[r²SCAN] Cs2CuF6 (space group I4/mmm): density = 4.14 g/cm³, energy above competing phases = -45 meV/atom, cohesive energy = 3.39 eV/atom
[r2SCAN+U] Rb2CoF6 (space group Fm-3m): density = 3.82 g/cm³, energy above competing phases = -69 meV/atom
[rev-vdW-DF2] ordered TbOBr0.5Cl0.5 (space group P4/nmm): density = 6.95 g/cm³, energy above competing phases = -7 meV/atom
[r2SCAN+rVV10] 2H-TaS2, without spin polarization: density = 7.00 g/cm³, states at Fermi level = 0.757 per eV per atom; vs experiment: TaS2 (hexagonal, P63/mmc): density 6.86 g/cm³